1. hydroxylated β-Ga₂O₃ substrate, (010) face, OH site density 5.8 nm^-2 (terminal) and 5.8 nm^-2 (bridging), reaction O-ZnEt* + H2O → O-Zn(OH)* + C2H6 (co-reactant's ligand exchange; following O-H* + ZnEt2 → O-ZnEt* + C2H6; the grafted Zn is bonded to one O and two OH of the surface), 1.37 nm² cell: ωB97M-V//r2SCAN+rVV10 (remark: not checked against measurements) ΔE_ads before reaction (negative if bound) -0.78 eV, energy change on going from the separated reactants to the separated products -1.11 eV, energy of reaction from isolated reactants to isolated products, at the best site identified -1.21 eV, reaction energy excluding product desorption (separated reactants to adsorbed products) -1.37 eV, energy needed to release the adsorbed product into the gas phase 0.26 eV